Computed values

r²SCAN predicts that triclinic Sr2Sn2V4WMoO22 (No. 1) has a r2SCAN-calculated ε_inf of 3.94.

r²SCAN predicts that orthorhombic Ni5Si3 (No. 38) has a magnetic moment per atom of 0.00 μB/atom.

HSE06 gives triclinic Cu2CdP8 (No. 2) a computed band gap Eg of 1.17 eV.

GGA-PBEsol predicts that hexagonal La4Al3 (No. 191) has a mean atomic volume of 26.5 Å3/atom.

r²SCAN predicts that a (012)-oriented monoclinic LiCdTiNbO6 surface (No. 7) has a surface energy γ of 1.02 J m-2.

r²SCAN gives a (10-11)-oriented hexagonal BaGe3 surface (No. 194) a surface energy γ of 0.40 J m-2.

HSE06 gives rhombohedral Pb3Bi3InTe8 (No. 166) a computed band gap Eg of 0.00 eV.

r2SCAN0, of the electrons alone, at long wavelengths predicts that CaIrO3-type Al2O3 (Cmcm) has a birefringence δ of 0.017 and a refractive index (RI) of 1.767. In the lab, Al2O3 (corundum, R-3c) shows a size of the birefringence of 0.008 (ruby and sapphire varieties) and a refractive index of 1.765 (at 589.3 nm, average over directions).

r2SCAN+rVV10 predicts that monoclinic Bi(PO3F)(IO3) (No. 14) has a magnetic moment per atom of 0.00 μB/atom.

r²SCAN predicts that cubic cadmium polonide (No. 216) has a bulk modulus K of 35 GPa.

r²SCAN predicts that monoclinic Nd3Ni2TaO9 (No. 14) (remark: 4f moments left out) has a magnetic moment per atom of 0.00 μB/atom.

r2SCAN, for the best-conducting or the mean polarisation gives LaZnO (R-3m) (remark: above a zero of ε1 at 3.40 eV that is too damped to count) a lowest plasmon energy (best-conducting or mean polarization) of 12.72 eV.

r2SCAN+rVV10 gives orthorhombic Mg3Ga2Sb2TeSe2 (No. 44) a modulus of elasticity in shear of 21 GPa and a Young's modulus of 54 GPa.

r2SCAN+rVV10 predicts that γ-phosphorus(V) nitride (No. 44) has a magnetic moment per atom of 0.00 μB/atom.

r²SCAN gives rhombohedral Nb2MoC2Cl2 (No. 166) a spectral width of the hyperbolic region of 0.06 eV, a chroma C* of 4, a CIELAB L* of 68, a CIE a* of -1, a b* color value (+ yellow, − blue) of -4 and a smallest eigenvalue of the plasma frequency tensor of 1.20 eV.

r2SCAN+rVV10 predicts that AgSbTe (C2/c) has a magnetic moment per atom of 0.00 μB/atom.

r²SCAN gives monoclinic HgTe3 (No. 5) a mean atomic volume of 34.2 Å3/atom.

the Boltzmann equation for a metal (on r2SCAN's electron-phonon coupling, with PBEsol's spin-orbit correction) gives hexagonal Ti2TlC (No. 194) (spin-orbit: if heavy) a phonon-limited electrical resistivity at 300 K (r2SCAN, including any spin-orbit correction) of 13.53 μΩ-cm, an electrical resistivity due to phonon scattering at 300 K along the least resistive direction of 9.79 μΩ-cm, an electrical resistivity anisotropy ratio (max/min) of 5.85, a conduction-electron mean free path at 300 K calculated with r2SCAN plus any correction for spin-orbit interaction of 16.9 nm, a τ_Drude (300 K, r2SCAN, SOC-corrected where applicable) of 30.2 fs and a line resistivity at 8 nm linewidth and 300 K (square cross-section, r2SCAN with any spin-orbit coupling correction) of 20.7 μΩ-cm.

r²SCAN gives orthorhombic NdMoN3 (No. 33) a formation enthalpy of -1.04 eV/atom.

r²SCAN gives parawollastonite (CaSiO3) (P21/c) a r2SCAN-calculated ε_inf of 2.71.

r²SCAN predicts that tetragonal FeNi (No. 141) has a maximum magnetic moment on an individual atom of 3.02 Bohr magnetons, a magnetisation μ0M of 1.91 T, an absolute value of the spin polarization at EF of 68 % and a min(E_non-FM) − EFM of 107 meV per magnetic atom. When Fe0.5Ni0.5 (alloy, Fm-3m) is measured, the ordered moment is 2.6 μB (for Fe, neutron diffraction and magnetometry). When FeNi (Fm-3m) is measured, the saturation magnetisation is 1.6 T (300 K, saturation flux density, quasi-static).

r²SCAN gives tetragonal zinc metaborate (No. 82) (temperature: 300) a lattice contribution to the c-axis thermal conductivity at 300 K from Boltzmann transport theory at the r2SCAN level of 28.94 W m-1 K-1.

Boltzmann equation in r2SCAN predicts that orthorhombic MnGe3O8 (No. 65) (temperature: 300) has a r2SCAN BTE mode-averaged phonon linewidth normalized by frequency at 300 K of 0.83 % and a fraction of the phonon thermal conductivity carried by interband tunneling at 300 K (r2SCAN BTE) of 1.30 %.

HSE06 predicts that monoclinic KLa2Ga3GeAs4O2 (No. 11) has a formation enthalpy of -1.36 eV/atom.